Computed values

ordered Ga0.5Al0.5Te [No. 140]
functional: MN12-SX
calculated smallest direct gap: 1.381 eV

Y3O4At [No. 123], at the lattice parameters of La3O4At
functional: LC-ωPBE
onset of strong absorption (10 per μm): 7.946 eV
reflectance at 589 nm: 7.553 %
refractive index at 589 nm: 1.758
extinction coefficient at 589 nm: 0.000
refractive index at 193 nm: 1.961
extinction coefficient at 193 nm: 0.000

Ge5SnS5Te [No. 156]
functional: SevenNet-l3i5 (machine-learned potential)
remark: without LO-TO splitting
top optical phonon: 311 cm-1

NiFe2Hf3 [No. 139], ordering with I4/mmm symmetry, 56% of pairs unlike
functional: HSE
remark: doubtful: it includes the strain energy of another functional's geometry
energy of formation: 0.00 eV/atom